{"formula": "Mg2AsI(11-20) slab", "sg": "R3m", "case": "6.6 Å film", "xc": "HSE06@PBE", "electron affinity [eV]": 3.27}
{"formula": "AlInN2", "sg": "P3m1", "case": "neutral antisite Al on the In sublattice (AlIn), 36-atom cell", "xc": "DFT (PBEsol)", "calculated maximum gap around the Fermi energy [eV]": 1.102, "calculated ε(lowest unoccupied) − ε(highest occupied) [eV]": 1.102, "observed": "Al0.5In0.5N (alloy, wurtzite, P63mc): optical gap = 2.56 eV (film, sputtered on sapphire, degenerate n-type 10^20-10^21 cm-3, Burstein-Moss shifted)"}